DFT results

When molybdenum substituted for copper at the (101)[010] symmetrical tilt grain boundary in theta-CuAl$_2$ (one solute per 0.92 nm² of boundary area) is calculated with RPBE (remark: not checked against measurements; a lower structure of the clean boundary exists; the solute relaxes over 1 Å off that site), the energy of the solute at its most stable segregation site minus that on a substitutional site in bulk CuAl$_2$ is -0.01 eV.